1. Cd2SnGeO6 in R3, neutral Ge vacancy, 40-atom cell: DFT-r2SCAN mean radial displacement of the defect's first coordination shell (positive outward) 0.121 angstrom, displacement d_max of the most displaced host atom 0.612 angstrom
2. monoclinic MgCd3Zn4O8 in Cm, no. 8, neutral Zn vacancy defect (VZn) (site 3 of 3), cell size N_atoms = 32: DFT-PBEsol mean radial displacement of the defect's first coordination shell (positive outward) 0.168 angstrom, displacement d_max of the most displaced host atom 0.332 angstrom
3. cubic Mg3ZnO4 in Pm-3m, no. 221, neutral Zn vacancy defect (VZn), cell size N_atoms = 32: DFT-r2SCAN mean radial displacement of the defect's first coordination shell (positive outward) 0.135 angstrom, displacement d_max of the most displaced host atom 0.135 angstrom
4. orthorhombic SrSc2ZrO6 in Pmc21, no. 26, neutral O vacancy defect (VO) (site 4 of 4), cell size N_atoms = 40: DFT-PBEsol mean radial displacement of the defect's first coordination shell (positive outward) 0.020 angstrom, displacement d_max of the most displaced host atom 0.126 angstrom
5. normal spinel MgGa2O4, neutral antisite Mg on the Ga sublattice (MgGa), cell size N_atoms = 28: DFT-PBE mean radial displacement of the defect's first coordination shell (positive outward) 0.060 angstrom, displacement d_max of the most displaced host atom 0.073 angstrom
6. trigonal Co2NiSi6 in P-3m1, no. 164, neutral Si vacancy defect (VSi) (next to 3 Co, 1 Ni and 6 Si), cell size N_atoms = 36: DFT-PBE mean radial displacement of the defect's first coordination shell (positive outward) -0.007 angstrom, displacement d_max of the most displaced host atom 0.104 angstrom
7. NiCuAl in P3m1, neutral Al-on-Cu antisite, 27-atom cell: DFT-PBE mean radial displacement of the defect's first coordination shell (positive outward) 0.019 angstrom, displacement d_max of the most displaced host atom 0.057 angstrom
8. WMoS2Te2 in P3m1, neutral Te vacancy (next to 3 Mo), 24-atom cell: rev-vdW-DF2 mean radial displacement of the defect's first coordination shell (positive outward) -0.052 angstrom, displacement d_max of the most displaced host atom 0.074 angstrom
9. trigonal Cd4Zn2S3Se3 in P3m1, no. 156, neutral Se vacancy defect (VSe) (next to 1 Cd and 3 Zn), cell size N_atoms = 36: DFT-PBEsol mean radial displacement of the defect's first coordination shell (positive outward) -0.054 angstrom, displacement d_max of the most displaced host atom 0.835 angstrom
10. cubic Mg3CTe in Pm-3m, no. 221, neutral C vacancy defect (VC), cell size N_atoms = 35: DFT-PBEsol mean radial displacement of the defect's first coordination shell (positive outward) 0.059 angstrom, displacement d_max of the most displaced host atom 0.095 angstrom
11. trigonal InAlPSb in P3m1, no. 156, neutral antisite In on the Al sublattice (InAl), cell size N_atoms = 36: DFT-PBEsol mean radial displacement of the defect's first coordination shell (positive outward) 0.125 angstrom, displacement d_max of the most displaced host atom 0.129 angstrom
12. monoclinic Ge3Sb2Se3Te3 in Cm, no. 8, neutral Sb vacancy defect (VSb) (6-fold site), cell size N_atoms = 33: DFT-r2SCAN mean radial displacement of the defect's first coordination shell (positive outward) 0.057 angstrom, displacement d_max of the most displaced host atom 0.430 angstrom
13. half-Heusler MgAuSn in F-43m, neutral Sn vacancy, 24-atom cell: DFT-PBEsol mean radial displacement of the defect's first coordination shell (positive outward) 0.098 angstrom, displacement d_max of the most displaced host atom 0.098 angstrom
14. tetragonal Th3Al2 in P4/mbm, no. 127, neutral Th vacancy defect (VTh) (6-fold site), cell size N_atoms = 30: DFT-r2SCAN mean radial displacement of the defect's first coordination shell (positive outward) -0.369 angstrom, displacement d_max of the most displaced host atom 0.436 angstrom
15. rhombohedral PtTe in R-3m, no. 166, neutral antisite Pt on the Te sublattice (PtTe), cell size N_atoms = 28: DFT-PBEsol mean radial displacement of the defect's first coordination shell (positive outward) -0.247 angstrom, displacement d_max of the most displaced host atom 0.257 angstrom
16. rhombohedral Na2Sb4O11 in R-3c, no. 167, neutral Na vacancy defect (VNa), cell size N_atoms = 34: DFT-r2SCAN mean radial displacement of the defect's first coordination shell (positive outward) 0.051 angstrom, displacement d_max of the most displaced host atom 0.070 angstrom